First-principles data

r2SCAN-D4//ωB97X-D3(BJ) (ωB97X-V for some structures) predicts that the reactant complex (RC) for the ligand-exchange reaction WH₃(O)F + BH₃ → WH₄(O) + BH₂F in the gas phase (singlet state) (remark: not checked against measurements) has an enthalpy at 298 K relative to the separated reactants of -141.3 kJ/mol.
PBE0-D3(BJ)//ωB97X-D3(BJ) predicts that the product complex of the gas-phase ligand exchange Ta((CH3)3CN)(N(CH3)2)3 + Al(CH3)2Cl → Ta((CH3)3CN)(N(CH3)2)2Cl + Al(N(CH3)2)(CH3)2 (singlet state) (remark: not checked against measurements) has an enthalpy at 298 K relative to the separated reactants of -192.2 kJ/mol.
PBE0-D3(BJ)//ωB97X-D3(BJ) predicts that the reactant complex of the gas-phase abstraction Cu(iPr-amd) + NH2 → Cu(CH3CH(CH3)NC(CH3)NC(CH3)CH3) + NH3 (doublet; iPr-amd: N,N'-diisopropylacetamidinate) (remark: not checked against measurements) has an enthalpy at 298 K relative to the separated reactants of -210.0 kJ/mol.
PW6B95-D3(BJ)//ωB97X-D3(BJ) (ωB97X-V for some structures) gives the product complex of the gas-phase ligand exchange Ru(acac)2(CO)2 + BH3 → RuH(acac)(CO)2 + BH2OC(CH3)(CHC(CH3)(O)) (singlet; acac: acetylacetonate) (remark: not checked against measurements) an enthalpy at 298 K relative to the separated reactants of -185.8 kJ/mol.